Compound, System, Method, Remark, Result
gaseous HfO, name: hafnium monoxide, ωB97M-V//ωB97X-D3(BJ), -, Hf 6s character of the vertically ionized orbital 85 %; Hf 5d character of the vertically ionized orbital 9 %; fraction of the vertically ionized orbital outside the occupied free-atom shells 4 %; RMS radius of the orbital vacated by vertical ionization 1.9 Å
gaseous Hf(NH2)2, name: diamidohafnium, ωB97M-V//ωB97X-D3(BJ), the spin-orbit correction may lower a closed shell slightly too much, Hf 6s character of the vertically ionized orbital 63 %; Hf 5d character of the vertically ionized orbital 28 %; fraction of the vertically ionized orbital outside the occupied free-atom shells 5 %; RMS radius of the orbital vacated by vertical ionization 1.9 Å
gaseous HfO(OH), name: hydroxooxohafnium, ωB97M-V//ωB97X-D3(BJ), -, Hf 6s character of the vertically ionized orbital 67 %; Hf 5d character of the vertically ionized orbital 20 %; fraction of the vertically ionized orbital outside the occupied free-atom shells 10 %; RMS radius of the orbital vacated by vertical ionization 1.8 Å
gaseous HfF2, name: hafnium difluoride, ωB97M-V//ωB97X-D3(BJ), the spin-orbit correction may lower a closed shell slightly too much, Hf 6s character of the vertically ionized orbital 72 %; Hf 5d character of the vertically ionized orbital 21 %; fraction of the vertically ionized orbital outside the occupied free-atom shells 5 %; RMS radius of the orbital vacated by vertical ionization 1.8 Å
gaseous HfCp(NH2), name: amido(cyclopentadienyl)hafnium, ωB97M-V//ωB97X-D3(BJ), spin-contaminated, Hf 6s character of the vertically ionized orbital 50 %; Hf 5d character of the vertically ionized orbital 44 %; RMS radius of the orbital vacated by vertical ionization 1.8 Å